Computed values

- clean W(110) surface, reaction WOCl4 → WOCl3* + Cl* at a full inhibitor layer of butanethiol (bound by BuSH → C4H9S* + ½ H2; 6.1 per nm²), less one molecule per cell,, 1.48 nm² surface unit cell: rev-vdW-DF2//r2SCAN+rVV10 (remark: not checked against measurements; the inhibitors move aside, over an unknown barrier; the reference layer relaxed to a lower form) reaction energy (from the separated reactants to the adsorbed products) -1.80 eV
- clean Cu(111) surface, reaction [C5H7O2]* + Ru(PhEt)(Et-chd) → [C5H7O2]Ru(PhEt)* + Et-chd (Ru(PhEt)(Et-chd) = (1-ethyl-1,4-cyclohexadiene)(ethylbenzene)ruthenium) at a full inhibitor layer of acetylacetone (enol) (bound by Hacac → C5H7O2* + ½ H2; 2.7 per nm²), less one molecule per cell,, 1.48 nm² surface unit cell: rev-vdW-DF2//r2SCAN+rVV10 (remark: not checked against measurements) reaction energy (from the separated reactants to the separated products) -0.17 eV